Calculated properties

We ran r²SCAN+rVV10 on a 5-atom Cu nucleus on low-cristobalite SiO₂(101) carrying 4.9 Si-H surface species per nm² (no chemical reaction with the support) (remark: this method missed its lab check; rests on an intact structure that is metastable against reacting with the surface; the program warned about an electronic state; the flat form may be barely stable, or a saddle; the flat form isn't level) and found that its energy of the heaped or upright form less the flat-lying form is -0.86 eV.
We ran PBEsol on Mn_4/GaN(101̄0) (clean surface) (no chemical reaction with the support) (remark: the same calculation in r2SCAN+rVV10 missed its lab check; a much lower form may have been missed; the flat form isn't level) and found that its energy of the heaped or upright form less the flat-lying form is 0.99 eV.